Calculated properties

compound & symmetry & functional & result \\
\hline
Al$_{6}$PN$_{5}$ & Cm & SevenNet-l3i5 (machine-learned potential) & aggregate shear-wave velocity V$_{S}$ 5.079 km s⁻¹; Debye temperature Θ$_{D}$ from the average sound velocity 740.2 K \\
Na$_{4}$Au$_{2}$SbAs & Amm2 & HSE06@PBE & calculated band gap E$_{g}$ 0.74 eV \\